Simulation summary

1. amorphous InGaZnO4 with a low mass density of 5.24 g cm⁻³, Zn atom (bonded to 4 O at 1.95 to 2.07 Å), defect-free, quenched sample 1: HSE06 on r2SCAN geometries (remark: such values missed their lab check; a learned potential made the glass; the sign means little, as η is near 1) quadrupole coupling C_Q of ⁶⁷Zn -16.4 MHz
2. non-crystalline In-Zn oxide of metal composition In:Zn = 1:5, Zn atom (bonded to 4 O at 1.94 to 2.03 Å), defect-free, quenched sample 2: r2SCAN meta-GGA (remark: such values missed their lab check; a learned potential made the glass) quadrupole coupling C_Q of ⁶⁷Zn 19.9 MHz, field-gradient asymmetry η 0.79
3. amorphous In-Ga-Zn oxide (In:Ga:Zn = 3:1:2), Zn atom (bonded to 4 O; 3.24 Å from the defect) at interstitial H (charge -1; as H on metal; nearest metals Ga at 1.6 Å, Zn at 2.1 Å, In at 3.1 Å, Zn at 3.2 Å and In at 3.3 Å): r2SCAN meta-GGA (remark: such values missed their lab check; a learned potential made the glass; usually not the lowest form at this charge; includes a lasting rearrangement of the glass) quadrupole coupling C_Q of ⁶⁷Zn 25.1 MHz, field-gradient asymmetry η 0.26
4. amorphous 1:1:4 indium-gallium-zinc oxide, Zn atom (bonded to 4 O; 3.67 Å from the defect) at an O vacancy holding one H (charge -1; as H on metal; the missing O was bonded to 2 Ga and 1 Zn; nearest metals Ga at 1.8 Å, Zn at 1.9 Å, Ga at 2.7 Å, Ga at 3.1 Å and Ga at 3.4 Å): r2SCAN meta-GGA (remark: such values missed their lab check; a learned potential made the glass; it may ionize in a larger cell; metals trap two of the electrons, and in HSE06 such forms are almost never as stable as charge +1) quadrupole coupling C_Q of ⁶⁷Zn -17.9 MHz, field-gradient asymmetry η 0.53
5. amorphous Ga-Zn oxide (Ga:Zn = 2:1), Zn atom (bonded to 4 O; 3.00 Å from the defect) at an O vacancy holding one H (charge -1; as H on metal; the missing O was bonded to 3 Ga; nearest metals Ga at 1.8 Å, Ga at 2.4 Å, Ga at 2.5 Å, Ga at 2.6 Å and Zn at 3.0 Å): r2SCAN meta-GGA (remark: such values missed their lab check; a learned potential made the glass; metals trap two of the electrons, and in HSE06 such forms are almost never as stable as charge +1) quadrupole coupling C_Q of ⁶⁷Zn -16.4 MHz, field-gradient asymmetry η 0.59
6. amorphous 1:3:6 indium-gallium-zinc oxide, Zn atom (bonded to 4 O; 3.79 Å from the defect) at interstitial H (charge -1; as H on metal; nearest metals Ga at 1.6 Å, Zn at 2.1 Å, In at 2.7 Å, Zn at 3.2 Å and Ga at 3.3 Å): HSE06 on r2SCAN geometries (remark: such values missed their lab check; a learned potential made the glass; usually not the lowest form at this charge; includes a lasting rearrangement of the glass) quadrupole coupling C_Q of ⁶⁷Zn 24.0 MHz
7. amorphous 2:1:1 indium-gallium-zinc oxide, Zn atom (bonded to 4 O and 1 H; to 4 O without the defect; 1.86 Å from the defect) at interstitial H (charge -1; as H on metal; nearest metals In at 1.8 Å, Zn at 1.9 Å, Zn at 1.9 Å, Zn at 2.3 Å and Ga at 3.2 Å): LAK on r2SCAN geometries (remark: such values missed their lab check; a learned potential made the glass; usually not the lowest form at this charge) quadrupole coupling C_Q of ⁶⁷Zn -14.3 MHz
8. amorphous In-Ga-Zn oxide (In:Ga:Zn = 1:1:2), Zn atom (bonded to 4 O; 3.92 Å from the defect) at an O vacancy (charge 0; the missing O was bonded to 1 In, 1 Ga and 2 Zn; nearest metals Zn at 1.6 Å, In at 1.9 Å, Zn at 2.3 Å, Ga at 2.5 Å and Zn at 3.2 Å): r2SCAN meta-GGA (remark: such values missed their lab check; a learned potential made the glass; it may ionize in a larger cell; includes a lasting rearrangement of the glass) quadrupole coupling C_Q of ⁶⁷Zn -14.0 MHz, field-gradient asymmetry η 0.52
9. non-crystalline In-Zn oxide of metal composition In:Zn = 1:1, Zn atom (bonded to 3 O; to 4 O without the defect; 2.22 Å from the defect) at an O vacancy (charge 0; the missing O was bonded to 2 In and 3 Zn; nearest metals Zn at 1.7 Å, In at 2.0 Å, Zn at 2.2 Å, Zn at 2.6 Å and In at 2.6 Å): HSE06 on r2SCAN geometries (remark: such values missed their lab check; a learned potential made the glass; the sign means little, as η is near 1) quadrupole coupling C_Q of ⁶⁷Zn -45.7 MHz
10. non-crystalline In-Zn oxide of metal composition In:Zn = 1:3, Zn atom (bonded to 3 O; to 4 O without the defect; 2.25 Å from the defect) at an O vacancy holding one H (charge -1; as H on metal; the missing O was bonded to 3 In and 1 Zn; nearest metals In at 1.7 Å, Zn at 2.0 Å, Zn at 2.2 Å, Zn at 2.7 Å and Zn at 3.0 Å): r2SCAN meta-GGA (remark: such values missed their lab check; a learned potential made the glass; it may ionize in a larger cell; metals trap two of the electrons, and in HSE06 such forms are almost never as stable as charge +1) quadrupole coupling C_Q of ⁶⁷Zn 46.3 MHz, field-gradient asymmetry η 0.66
11. amorphous In-Ga-Zn oxide (In:Ga:Zn = 5:1:6), Zn atom (bonded to 4 O; 3.36 Å from the defect) at interstitial H (charge +1; as a hydroxyl; nearest metals Zn at 2.4 Å, Zn at 2.6 Å, In at 2.7 Å, In at 2.9 Å and Zn at 3.0 Å): HSE06 on r2SCAN geometries (remark: such values missed their lab check; a learned potential made the glass) quadrupole coupling C_Q of ⁶⁷Zn 28.0 MHz
12. amorphous In-Ga-Zn oxide (In:Ga:Zn = 4:2:3), Zn atom (bonded to 4 O; 2.45 Å from the defect) at interstitial H (charge -1; as H on metal; nearest metals Zn at 1.7 Å, In at 2.0 Å, Zn at 2.4 Å, Ga at 3.2 Å and In at 3.2 Å): LAK on r2SCAN geometries (remark: such values missed their lab check; a learned potential made the glass; usually not the lowest form at this charge) quadrupole coupling C_Q of ⁶⁷Zn 25.0 MHz
13. amorphous 1:2:1 indium-gallium-zinc oxide, Zn atom (neighbours O at 1.91, 1.94 and 2.00 Å; H at 1.71 Å; nearest metal Ga at 2.86 Å; 1.71 Å from the defect) at an O vacancy holding two H (charge +2; as one H on metal and a hydroxyl; the missing O was bonded to 1 Ga and 3 Zn; nearest metals Zn at 1.8 Å, Zn at 1.9 Å, Zn at 2.1 Å, Ga at 2.4 Å and In at 3.4 Å): LAK on r2SCAN geometries (remark: such values missed their lab check; a learned potential made the glass) quadrupole coupling C_Q of ⁶⁷Zn -17.1 MHz, field-gradient asymmetry η 0.80
14. amorphous 2:2:1 indium-gallium-zinc oxide, Zn atom (bonded to 4 O at 1.91 to 2.08 Å) (the 2nd highest in coupling of 3 such), defect-free, quenched sample 1: HSE06 on r2SCAN geometries (remark: such values missed their lab check; a learned potential made the glass; the sign means little, as η is near 1) quadrupole coupling C_Q of ⁶⁷Zn -23.4 MHz
15. amorphous Ga-Zn oxide (Ga:Zn = 1:5), Zn atom (bonded to 4 O; 3.51 Å from the defect) at an O vacancy holding two H (charge +2; as one H on metal and a hydroxyl; the missing O was bonded to 4 Zn; nearest metals Zn at 2.1 Å, Zn at 2.2 Å, Zn at 2.3 Å, Zn at 2.8 Å and Zn at 3.7 Å): HSE06 on r2SCAN geometries (remark: such values missed their lab check; a learned potential made the glass) quadrupole coupling C_Q of ⁶⁷Zn 14.6 MHz
16. non-crystalline In-Zn oxide of metal composition In:Zn = 5:1, Zn atom (bonded to 5 O at 2.03 to 2.16 Å), defect-free, quenched sample 2: HSE06 on r2SCAN geometries (remark: such values missed their lab check; a learned potential made the glass) quadrupole coupling C_Q of ⁶⁷Zn 22.2 MHz
17. amorphous 1:3:2 indium-gallium-zinc oxide, Zn atom (bonded to 4 O at 1.94 to 2.05 Å), defect-free, quenched sample 4: LAK on r2SCAN geometries (remark: such values missed their lab check; a learned potential made the glass; the sign means little, as η is near 1) quadrupole coupling C_Q of ⁶⁷Zn 7.5 MHz
18. amorphous 2:1:2 indium-gallium-zinc oxide, Zn atom (bonded to 4 O; to 5 O without the defect; 3.08 Å from the defect) at an O vacancy (charge +2; the missing O was bonded to 2 Ga and 1 Zn; nearest metals Zn at 2.1 Å, Ga at 2.3 Å, Ga at 2.8 Å, Zn at 3.1 Å and In at 3.1 Å): HSE06 on r2SCAN geometries (remark: such values missed their lab check; a learned potential made the glass; the sign means little, as η is near 1) quadrupole coupling C_Q of ⁶⁷Zn -26.7 MHz
19. amorphous 2:1:3 indium-gallium-zinc oxide, Zn atom (bonded to 4 O; 2.31 Å from the defect) at interstitial H (charge -1; as H on metal; nearest metals Zn at 1.6 Å, Zn at 1.9 Å, Zn at 2.1 Å, Zn at 2.3 Å and Zn at 3.0 Å): HSE06 on r2SCAN geometries (remark: such values missed their lab check; a learned potential made the glass; usually not the lowest form at this charge) quadrupole coupling C_Q of ⁶⁷Zn -30.9 MHz